Calculated properties

Compound & Theory & Remark & Result \\
\hline
NbP(103) (I4_1md)/Ag2ZnSiS4(010) (Pc) junction & r2SCAN+rVV10 & - & shortest interatomic distance across the interface 2.26 Å; interface dipole potential -0.155 eV \\
monolayer WSi2N4 on TiN(110) & r2SCAN+rVV10 with HSE06 band edges & this method failed a lab check: a barrier's change between two contacts, against spectra & E_c − E_F at the interface 0.0641 eV; E_F − E_v at the interface 2.63 eV \\